First-principles data

compound, space group, case, theory, result
AuPd₃P₈, R3̄, -, HSE06 hybrid DFT, elastic constant C33 230.8 GPa; elastic constant C44 103.1 GPa; ν_VRH 0.283
Sc₄GeO₈(100), C2/m, 10.1 Å film, r2SCAN meta-GGA, EA 4.19 eV